monoclinic CoMnAsO6 (C2/c); r2SCAN+U; rms displacement at 298 K (Co, a) 0.063 Å; rms displacement at 298 K (Co, b) 0.063 Å; rms displacement at 298 K (Co, c) 0.062 Å; rms displacement at 298 K (Mn, a) 0.050 Å; rms displacement at 298 K (Mn, b) 0.049 Å; rms displacement at 298 K (Mn, c) 0.059 Å